double perovskite IrZnLa2O6, under 5 GPa pressure
functional: DFT-r2SCAN
longest distance from La to its first shell of neighbours: 2.755 Å
change in volume: -2.751 %

monoclinic CuLa4O7 (C2/m), under 20 GPa pressure
functional: DFT-r2SCAN
longest distance from La to its first shell of neighbours: 2.674 Å
change in volume: -11.42 %

monoclinic Ga2Co4Y2La (C2/m), under uniaxial strain of +0.75% in the [001] direction
functional: DFT-r2SCAN
longest distance from La to its first shell of neighbours: 2.676 Å

orthorhombic Cu4Pd4La3 (Immm)
functional: DFT-r2SCAN
longest distance from La to its first shell of neighbours: 3.188 Å

La2CuO4 (Cmce), +1.5% biaxial strain in the (001) plane
functional: DFT-r2SCAN
longest distance from La to its first shell of neighbours: 2.775 Å
strain normal to the (001) plane: -1.798 %

monoclinic Ni2La2O5 (C2/c), under 2 GPa pressure
functional: DFT-r2SCAN
longest distance from La to its first shell of neighbours: 2.998 Å
change in volume: -1.433 %

LaNi (Cmcm), +2% biaxial strain in the (001) plane
functional: DFT-r2SCAN
longest distance from La to its first shell of neighbours: 3.328 Å
strain normal to the (001) plane: -2.521 %

double perovskite NbLa2LiO6, (001) biaxial strain, ε = +1.2%
functional: DFT-HSE06
longest distance from La to its first shell of neighbours: 2.787 Å
strain normal to the (001) plane: -1.167 %

orthorhombic Al3Pd2RhY2La (Amm2), under uniaxial strain of -1.5% in the [001] direction
functional: DFT-r2SCAN
longest distance from La to its first shell of neighbours: 3.362 Å

orthorhombic Au4Pd3La2 (Fmmm), (100) biaxial strain, ε = -3%
functional: DFT-r2SCAN
longest distance from La to its first shell of neighbours: 3.526 Å
strain normal to the (100) plane: 2.748 %

monoclinic La8P4Se2S (C2/m), under uniaxial strain of -2.4% in the [010] direction
functional: DFT-r2SCAN
longest distance from La to its first shell of neighbours: 3.055 Å
mean transverse strain: 0.362 %

monoclinic La2CaBa3N4 (Pm), under 6 GPa pressure
functional: DFT-r2SCAN
longest distance from La to its first shell of neighbours: 2.656 Å
change in volume: -14.26 %